First-principles data

## Be5Ti (P6/mmm)
PBEsol results
elastic constant C33: 303.2 GPa
elastic constant C44: 169.7 GPa
Drude plasma energy (mean over directions): 3.254 eV
Drude plasma energy (in the basal plane): 3.325 eV
Drude plasma energy (along c): 3.109 eV
resistivity times mean free path, ρλ (mean over directions): 17.36 10⁻¹⁶ Ω m²

## MgSrNF (R3m)
PBEsol results
remark: doubtful: two programs disagree under PBEsol
volume: 17.6 Å³ per atom

## SrPtTeO6 (P312), -3% biaxial strain in the (0001) plane
r²SCAN+D3(BJ) results
lowest optical phonon at the zone centre (negative if imaginary): 128.9 cm⁻¹
mean electronic relative permittivity: 3.937
long-wavelength refractive index (mean over directions): 1.984
birefringence (extraordinary less ordinary index): -0.328

## Sc2TiPt3 (Immm)
SevenNet-l3i5 (machine-learned potential) results
shear modulus (Hill average): 28.90 GPa
Young's modulus (Hill average): 81.67 GPa
Poisson's ratio (Hill average): 0.413
longitudinal speed of sound in a polycrystal: 4.197 km/s
transverse speed of sound in a polycrystal: 1.617 km/s
elastic Debye temperature: 207.9 K